Simulation summary

PET-MAD-S 1.6 (machine-learned potential) predicts that FrGaS2 (C2/c) has a minimum optical phonon frequency ω<sub>min</sub> at the Γ point (imaginary modes negative) of 25.81 cm⁻¹.
PBEsol+SOC gives the (100) surface of CeIr2Sn2 (P4/nmm) (6.6 Å film) (remark: doubtful) a total magnetic moment per atom of 0.09 μ_B/atom.
PBEsol gives a neutral vanadium antisite on the calcium site in CaGa<sub>4</sub>V<sub>2</sub> (I4/mmm) (relative to the pure elements, supercell of 28 atoms) an E<sub>form</sub> of 1.34 eV.
MS0 predicts that Bi substituting for Se (site 2 of 2) in SeO2 (Pmc21) (1 in 8) has a total magnetic moment per cell of 1 μ_B and a largest local spin magnetic moment μ<sub>spin</sub> of 0.639 μ_B.
r2SCAN gives the (10-11) face of Ag<sub>6</sub>Pd<sub>7</sub> (R-3m) (film thickness 8.8 Å) an E<sub>surf</sub> of 1.20 J m-2.
HSE06 gives a neutral In-on-Ga antisite (site 1 of 6) in InGa6Sb7 (P1) (28-atom cell) a computed widest DOS gap near the Fermi level E<sub>F</sub> of 0.764 eV and a computed E<sub>LUMO</sub> − E<sub>HOMO</sub> of 0.764 eV.
WC gives Cu<sub>2</sub>NbSi<sub>4</sub>Zr (P4mm) a N(E) within ~0.4 eV of E<sub>F</sub> of 0.220 states/eV per atom.
HISS predicts that a barium substitutional on lanthanum in LaS<sub>3</sub>Yb (Cmcm) (on 1 of 6 sublattice sites) has a N(E) within ~0.4 eV of E<sub>F</sub> of 0.544 states/eV per atom.